NiPtSi3 (P3m1, #156) | DFT (PBEsol) | volume: 14.2 Å³/atom
TlAg (P4/mmm, #123) | DFT (PBE) | lowest optical phonon at the zone centre (negative if imaginary): 72.86 cm⁻¹